Within r2SCAN, Zr<sub>3</sub>Ru<sub>2</sub>Ir (space group P4/mmm) is found to have an enthalpy of formation of -0.8 eV per atom.
Within TPSS, CaRu2Ni3 (space group P6/mmm) (remark: doubtful: it includes the strain energy of another functional's geometry) is found to have an enthalpy of formation of 0.2 eV per atom.
Within SevenNet-0 (machine-learned potential), anti-CdI2-type dititanium oxide is found to have an enthalpy of formation of -1.9 eV per atom.
Within LDA, Y<sub>3</sub>PAs<sub>2</sub> (space group I4/mmm) is found to have an enthalpy of formation of -1.7 eV per atom.
Within PBEsol, Zn2VSe2S2 (space group C2) (1 + 1 superlattice) is found to have an enthalpy of formation of -0.6 eV per atom.
Within OFR2, MoPt<sub>2</sub> (space group Immm) (remark: doubtful: it includes the strain energy of another functional's geometry) is found to have an enthalpy of formation of -0.4 eV per atom.
Y<sub>3</sub>ZrIr<sub>2</sub>Rh<sub>2</sub> (space group P4mm) (2/2 superlattice) was studied in optB88-vdW (remark: doubtful: it includes the strain energy of another functional's geometry), where its enthalpy of formation equals -0.9 eV per atom.
Within LDA, FeNi2W (space group P4/mmm) (remark: doubtful: it includes the strain energy of another functional's geometry) is found to have an enthalpy of formation of -0.1 eV per atom.
Within HSE06, Ni<sub>2</sub>BC (space group Amm2) (1/1 superlattice) is found to have an enthalpy of formation of 0.2 eV per atom.
Within PBEsol, MoPdCo2Ge2 (space group P4mm) is found to have an enthalpy of formation of -0.2 eV per atom.
Within r2SCAN, ordered La<sub>2</sub>Se<sub>1.5</sub>S<sub>1.5</sub> (space group P-1) (2/2 superlattice) is found to have an enthalpy of formation of -2.4 eV per atom.
Within r2SCAN, LaCmBr3Cl3 (space group P-6) (1 + 1 superlattice) (remark: doubtful: it includes the strain energy of another functional's geometry) is found to have an enthalpy of formation of -2.5 eV per atom.
Sr<sub>2</sub>CdSi (space group Amm2) was studied in r2SCAN, where its enthalpy of formation equals -0.4 eV per atom.
Within r2SCAN, BaCdSb<sub>2</sub> (space group P4/nmm) is found to have an enthalpy of formation of -0.8 eV per atom.
Within WC, ZrNi<sub>2</sub>Ge<sub>2</sub> (space group I4/mmm) (remark: doubtful: it includes the strain energy of another functional's geometry) is found to have an enthalpy of formation of -0.6 eV per atom.
MgAl<sub>2</sub>Se<sub>2</sub>S<sub>2</sub> (space group P-4) (2/2 superlattice) was studied in PET-OMAD-S (machine-learned potential), where its enthalpy of formation equals -1.1 eV per atom.